6H-SiC(000-1)–LaH2 interface by r2SCAN → interface energy 1.64 J/m²
diamond(110)–VIr3 interface by r2SCAN → interface energy 3.71 J/m²
c-BN(001)–ScSb interface by r2SCAN → interface energy 2.84 J/m²
AlGaN2(000-1)–Au3In interface by r2SCAN → interface energy 1.60 J/m²
LaSi on Si(110), with segregated N by r2SCAN → interface energy -0.15 J/m²
BeTe(001)–Lu interface by r2SCAN → interface energy -1.23 J/m²
Ge(100)–Y3Au2 interface by r2SCAN → interface energy -1.15 J/m²
GaN(0001)–Y3Ge5 interface by r2SCAN → interface energy 0.98 J/m²
HfSi on Si(001), with segregated In by r2SCAN → interface energy 1.79 J/m²
β-Ga2O3(-201)–Sr interface by r2SCAN → interface energy -5.27 J/m²
Si(111)–Nb3Ga interface by r2SCAN → interface energy -0.04 J/m²
GaAs(110)–TiCu2Al interface by r2SCAN → interface energy 1.00 J/m²
ZnO(10-10)–NbAl3 interface by r2SCAN → interface energy -2.27 J/m²
Ge(100)–YRh5 interface by r2SCAN → interface energy -1.16 J/m²
BAs(001)–Y3Si5 interface by r2SCAN → interface energy 0.14 J/m²
LaPd3 on InAlAs2(001) by r2SCAN → interface energy 0.19 J/m²
Fe3Si on 4H-SiC(000-1) by r2SCAN → interface energy 2.27 J/m²
YTe on 4H-SiC(000-1) by r2SCAN → interface energy 1.46 J/m²
InP(100)–Y2C interface by r2SCAN → interface energy -2.36 J/m²
N-terminated diamond(100)–LaS interface by r2SCAN → interface energy 1.84 J/m²
AlGaSb2(001)–ZrRuSi interface by r2SCAN → interface energy 1.07 J/m²
Si(110)–MoSi2 interface, with Te segregation by r2SCAN → interface energy 1.84 J/m²
β-Ga2O3(001)–RhGa interface by r2SCAN → interface energy 1.35 J/m²
Si(110)–V3Ge interface by r2SCAN → interface energy 0.20 J/m²